Computed values

When Cs₈Au₃Br₄ [C2/m, no. 12] is calculated with r2SCAN+rVV10, the electron band mass is 0.98 m_e.
When RbK2CrF8 [P2/m] is calculated with r2SCAN+U, the electron band mass is 17.00 m_e.
We ran r2SCAN+U on CaY₃Ti₄O₁₂ [P1, no. 1] and found that its electron band mass is 5.40 m_e.
When Ca₆N₃Se [P2₁/m, no. 11] is calculated with r2SCAN, the electron band mass is 1.60 m_e.
We ran r2SCAN+rVV10 on Cs8Br3Cl4 [C2/m] and found that its electron band mass is 0.89 m_e.
When KCu2(SO4)2(OH)2 [C2/m] is calculated with r2SCAN, the electron band mass is 4.70 m_e.
When BiP₄O₁₂ [C2/c, no. 15] is calculated with r2SCAN, the electron band mass is 19.00 m_e.
When CaAg2F6 [P-1] is calculated with r2SCAN+rVV10, the electron band mass is 32.00 m_e.